Q: What does DFT-r2SCAN give for Co4 Cu1 Pd1 [P-6]?
A: The average DOS within approximately ±0.2 eV of the Fermi level is 0.726 states/eV per atom, the spin polarization P close to the Fermi level is -62.21 %, the G<sub>H</sub> is 54.86 GPa, the aggregate Young's modulus Y (VRH) is 150.7 GPa, the elastic stiffness coefficient c<sub>11</sub> is 266.3 GPa and the elastic stiffness coefficient c<sub>12</sub> is 205.6 GPa.

Q: What does HISS give for La1 Mn1 O6 Sb1 [P312] (at 9 GPa)?
A: The largest atomic spin magnetic moment is 2.752 μB.

Task: estimate the DFT-PBEsol result for Ag2 Si1 Sn1 Te4 [Fmm2].
Answer: cell volume per atom 30.8 Å³ per atom

Task: estimate the PET-OMat-S (machine-learned potential) result for C1 Cr1 Ta1 Zr1 [P-6m2].
Answer: cell volume per atom 14.6 Å³ per atom

Task: estimate the DFT-PBEsol result for B3 Ga2 N3 P2 [I-4m2] (at 9 GPa).
Answer: a-axis length 2.839 angstrom, lattice parameter c 23.74 angstrom, density ρ 4.788 g/cm3, avg. NN distance r<sub>NN</sub> 1.754 angstrom, d<sub>min</sub>(B–first shell) 1.633 angstrom and longest center-to-vertex distance in the B coordination polyhedron 1.846 angstrom

Task: estimate the DFT (LDA) result for AuCl3 [P21/c] (+1% biaxial strain in the (001) plane).
Answer: electron effective mass m* 2.47 mₑ

Task: estimate the DFT-r2SCAN result for PbN3I [P21/m].
Answer: ⟨d<sub>NN</sub>⟩ (I site, 16-fold coordination) 3.620 angstrom

Task: estimate the DFT-r2SCAN result for Ga1 Mg1 Ni6 [P4/mmm] (on the lattice of MgPt6Ga).
Answer: net magnetic moment μ 0.32 μB per atom